Simulation summary

HCOOH adsorbed on NH$_2$/NH-terminated amorphous Si$_3$N$_4$ (4.3 NH$_2$/nm², 4.3 NH/nm²) (surface cell area 1.16 nm²) was studied in r²SCAN+rVV10 (remark: one patch of a glass that a learned potential made; the slab has a lower form), where its change in the cell's dipole moment on adsorption (positive if its positive end points outward) equals -0.36 e Å, its zero-point correction to the adsorption energy equals 0.04 eV and its harmonic entropy of adsorption (250 °C, 1 bar) equals -176 J/(mol K).
Within r²SCAN+rVV10, methanesulfonic acid adsorbed on amorphous SiO$_2$ with 4.1 OH/nm² (surface cell area 1.45 nm²) (remark: one patch of a glass that a learned potential made; the slab has a lower form) is found to have a change in the cell's dipole moment on adsorption (positive if its positive end points outward) of -0.35 e Å, a zero-point correction to the adsorption energy of 0.06 eV and a harmonic entropy of adsorption (250 °C, 1 bar) of -193 J/(mol K).
Tetraisopropoxohafnium adsorbed on W (110), bare (surface cell area 1.48 nm²) was studied in r²SCAN+rVV10, where its change in the cell's dipole moment on adsorption (positive if its positive end points outward) equals 1.23 e Å, its change in work function on adsorption equals -1.50 eV, its zero-point correction to the adsorption energy equals -0.03 eV and its harmonic entropy of adsorption (250 °C, 1 bar) equals -289 J/(mol K).